DFT results

Nb2C in Pnma (temperature: 1600) was studied in PET-MAD, by classical dynamics at 300 K, where its linear CTE at 300 K (MD, universal potential) equals 4.9 ppm/°C.

HfTaN in P4/nmm (temperature: 1600) was studied in PET-MAD, by classical dynamics at 300 K, where its linear CTE at 300 K (MD, universal potential) equals 7.2 ppm/°C.

rock-salt titanium nitride in Fm-3m (temperature: 1600) was studied in PET-MAD, by classical dynamics at 300 K, where its linear CTE at 300 K (MD, universal potential) equals 9.4 ppm/°C.